{"compound": "La2AgAl2", "space_group": "C2/m", "method": "r2SCAN meta-GGA", "formation enthalpy [eV/atom]": -0.40}
{"compound": "BaCaAu2Ge2", "space_group": "P-3m1", "method": "r2SCAN meta-GGA", "formation enthalpy [eV/atom]": -0.72}
{"compound": "Ba2CoMnAl2F14", "space_group": "C2/c", "method": "r2SCAN+U", "formation enthalpy [eV/atom]": -3.66}
{"compound": "SrMgSn6", "space_group": "Amm2", "method": "r2SCAN meta-GGA", "formation enthalpy [eV/atom]": -0.14}
{"compound": "Ca3RuN3", "space_group": "Cmcm", "method": "r2SCAN meta-GGA", "formation enthalpy [eV/atom]": -0.87}
{"compound": "K2SrCd2S4", "space_group": "C2/m", "method": "r2SCAN+rVV10", "formation enthalpy [eV/atom]": -1.37}
{"compound": "BaAuAl2Si", "space_group": "I4mm", "method": "r2SCAN meta-GGA", "formation enthalpy [eV/atom]": -0.55}
{"compound": "Ca2Rh4GaAs3", "space_group": "P-4m2", "method": "r2SCAN meta-GGA", "formation enthalpy [eV/atom]": -0.86}